At the HSE06@PBE level, LuGaAl2O6 [R3] (biaxially strained by +1.2% in the (10-10) plane) shows a calculated band-gap energy of 5.4 eV.